First-principles data

Q: What does PBEsol give for Au on BO2-ended BaZrO3 at −1.5% strain, Pt first?
A: The dead-layer equivalent oxide thickness is 0.296 Å of SiO₂ and the work of separation W_sep is 2.14 J/m^2.